| compound | symmetry | functional | calculated direct band gap [eV] |
|---|---|---|---|
| monoclinic NaSr2LaSe4 | P2/m | MS0 | 2.008 |